| formula | system | functional | remark | average length of the Si–Cu bonds anchoring the molecules to the surface [Å] | mean Bader charge of the largest adsorbed fragment of a molecule [e] | inhibitor-induced change in the dipole moment of the cell, relative to the uninhibited surface, positive if its positive end points away from the surface [e Å] |
|---|---|---|---|---|---|---|
| clean Cu(111) | full inhibitor layer of chlorotrimethylsilane (bound by SiMe3Cl → SiC3H9* + Cl*), 1.48 nm² periodic slab, molecular surface concentration 2.0 nm⁻² | r2SCAN+rVV10 | this layer may not form | 2.59 | 0.05 | 0.56 |